- HfZrTi2V2Ru2 (P-4m2, no. 115): optB88-vdW average DOS within approximately ±0.4 eV of the Fermi level 1.058 states/eV per atom, max. atomic spin moment m_s 1.682 μB
- CrAl2 (Pnma, no. 62), spin polarization neglected: r2SCAN average DOS within approximately ±0.4 eV of the Fermi level 0.654 states/eV per atom, energy difference ΔE relative to the ferromagnetically initialised solution 342.0 meV per Cr atom
- SrMoO3 (Imma), +0.8% biaxial strain in the (001) plane: HSE06 average DOS within approximately ±0.4 eV of the Fermi level 0.308 states/eV per atom, E_strained − E_unstrained 1.489 meV atom⁻¹, mean biaxial stress (tension positive) 2.429 GPa
- V3Se (I-42m, no. 121): PBEsol average DOS within approximately ±0.4 eV of the Fermi level 0.934 states/eV per atom
- V3Nb3Ge2Si (P-62m, no. 189), spin polarization neglected: LAK average DOS within approximately ±0.4 eV of the Fermi level 0.991 states/eV per atom
- TiNiCo6 (P4/mmm, no. 123), P4/mmm ordering, 67% unlike pairs: WC average DOS within approximately ±0.4 eV of the Fermi level 1.118 states/eV per atom, spin polarization ratio near the Fermi energy -62.42 %, max. atomic spin moment m_s 1.418 μB
- Sc2MnPt9 (I4/mmm, no. 139): r2SCAN (remark: not the ground state) average DOS within approximately ±0.4 eV of the Fermi level 0.710 states/eV per atom, spin polarization ratio near the Fermi energy 11.57 %, max. atomic spin moment m_s 4.241 μB
- Zr4Ir4FeCoNi2Al4 (I-42m, no. 121), (001) in-plane biaxial strain of +4.5%: PBEsol average DOS within approximately ±0.4 eV of the Fermi level 0.560 states/eV per atom, spin polarization ratio near the Fermi energy 7.06 %, E_strained − E_unstrained 31.14 meV atom⁻¹, mean biaxial stress (tension positive) 8.661 GPa
- Ag8In2Sb (C2/m, no. 12): r2SCAN average DOS within approximately ±0.4 eV of the Fermi level 0.248 states/eV per atom
- Co2Pd8Ga (C2/m, no. 12): r2SCAN average DOS within approximately ±0.4 eV of the Fermi level 0.721 states/eV per atom, spin polarization ratio near the Fermi energy -43.41 %, max. atomic spin moment m_s 2.213 μB
- Sn3Cd3Se5Te (P4mm, no. 99): r2SCAN average DOS within approximately ±0.4 eV of the Fermi level 0.149 states/eV per atom
- AuCu2GaS4 (P1, no. 1): PBEsol average DOS within approximately ±0.4 eV of the Fermi level 0.565 states/eV per atom, configurational energy (I-42m ordering taken as zero) 1.657 meV atom⁻¹
- Ba3Sc2Cr2As2O5 (I4/mmm, no. 139): PBEsol average DOS within approximately ±0.4 eV of the Fermi level 0.287 states/eV per atom, max. atomic spin moment m_s 2.593 μB
- SrLaO4 (Cm, no. 8): HSE06 average DOS within approximately ±0.4 eV of the Fermi level 0.720 states/eV per atom
- CaPd5AlGa (Cmcm, no. 63): r2SCAN average DOS within approximately ±0.4 eV of the Fermi level 0.322 states/eV per atom, configurational energy (I4mm ordering taken as zero) -0.733 meV atom⁻¹
- TaW3Mo4Ru4Pt4 (Immm, no. 71), -4.5% equibiaxial strain in (001), other strain components zero: r2SCAN average DOS within approximately ±0.4 eV of the Fermi level 0.577 states/eV per atom, mean biaxial stress (tension positive) -39.66 GPa